Calculated properties

Calculations on Ga2Al3PSb4 (R3m) with B3LYP yield an atomic volume of 28.3 Å^3/atom.
Calculations on SiC (Imm2) (under biaxial strain of +3% in the (001) plane, other dimensions fixed) with PET-OMat-S+D3(BJ) (machine-learned potential) yield an E_strained − E_unstrained of 32.97 meV atom⁻¹ and a mean biaxial stress (tension positive) of 13.86 GPa.
With Hartree-Fock, we obtain for BeZn3Te4 (P-43m) (-0.75% biaxial strain in the (111) plane) a calculated direct gap E_g,dir of 8.078 eV.
With DFT-HSE06, we obtain for YCoAl2 (Cmcm) (+0.5% uniaxial strain along [100]) a frequency of the lowest Γ-point optical mode (negative values denote imaginary frequencies) of 114.7 cm^-1.
Calculations on KGaSiSeS3 (P1) with SevenNet-l3i5 (machine-learned potential) (remark: without LO-TO splitting) yield a highest phonon wavenumber at q = 0 (without LO–TO splitting) of 473 cm^-1.
Calculations on Co3IrGeSi3 (R3) with DFT-PBEsol yield a frequency of the lowest Γ-point optical mode (negative values denote imaginary frequencies) of 136.3 cm^-1.
Calculations on LaNiO4 (P-1) (uniaxial ε_[001] = +2%, ε_⊥ = 0) with PBEsol+SOC yield a net magnetization of 0.16 Bohr magnetons per atom.
With DFT-r2SCAN, we obtain for LuBiO4 (P2/c) a conduction-band effective mass of 0.29 mₑ.
Calculations on Ru2AgCu3 (Amm2) (at 3 gigapascals) with DFT-r2SCAN yield a first-shell Ru bond distance (max.) of 2.851 Å and a volume strain ε_V of -1.556 %.
Calculations on RbKAuBi (P21/m) with BEEF-vdW (remark: doubtful) yield a harmonic mean of the directional hole effective masses of 1.437 mₑ.
With DFT-r2SCAN, we obtain for TiNbAlC (P63mc) a formation energy from the elements of -0.75 eV atom⁻¹.
Calculations on CuAu-ordered CuInS2 (under biaxial strain of +1% in the (001) plane, other dimensions fixed) with HISS yield a calculated direct gap E_g,dir of 1.750 eV, an E_strained − E_unstrained of 2.140 meV atom⁻¹ and a mean biaxial stress (tension positive) of 1.578 GPa. Experiment gives unstrained CuInS2 (chalcopyrite, I-42d) a band gap of 1.43 eV.
Calculations on W2Nb4C5Si (P3m1) with PET-OMat-S (machine-learned potential) yield an atomic volume of 12.1 Å^3/atom.
Calculations on velikite (Cu2HgSnS4) ((001) biaxial strain, ε = +0.75%) with MACE-MPA-0 (machine-learned potential) yield an atomic volume of 22.0 Å^3/atom.
With AM05, we obtain for PtRhB2 (I-4m2) (at 4.5 gigapascals) a DOS near E_F (about ±0.2 eV) of 0.474 states/eV per atom and a mean Fermi velocity ⟨v_F⟩ of 4.834 10⁵ m/s.
Calculations on In6NP4As (P3m1) (at 0.5 gigapascals) with r2SCAN50 yield a calculated direct gap E_g,dir of 1.972 eV.